Calculated properties

r²SCAN on HSE06 geometries predicts that Fᵢ–Sc_Ga in wurtzite GaN (P6₃mc, No. 186) (charge 0, spin 1/2, about Cs symmetry, nucleus: Ga with 4 N at 1.89 to 1.96 Å, 1.89 Å from the atom with the most spin) (remark: this charge is never the stable one) has a ⁶⁹Ga quadrupole coupling constant of 17.5 MHz and a Voronoi spin population of the atom of -0.004 electrons. HSE06 gives the point defect Sr_Ga in beta-Ga₂O₃ (charge +1, spin 1, on the Ga site with 6 O at a mean 2.00 Å, about Cs symmetry, nucleus: Ga with 4 O at 1.81 to 1.89 Å, 1.89 Å from the atom with the most spin, mean of 2 alike) (remark: a lower, rearranged state exists) a ⁶⁹Ga quadrupole coupling constant of 23.5 MHz, an asymmetry parameter η of 0.77, a Voronoi spin population of the atom of -0.004 electrons, a s contribution to the site's PAW-sphere spin magnetisation of -0.004 electrons, a Np↑ − Np↓ in the atom's PAW sphere of -0.006 electrons and a Nd↑ − Nd↓ in the atom's PAW sphere of 0.004 electrons.